Simulation summary

* rhombohedral Bi₂PoSe₂ [R3m, no. 160]: rVV10 atomic volume 32 Å3/atom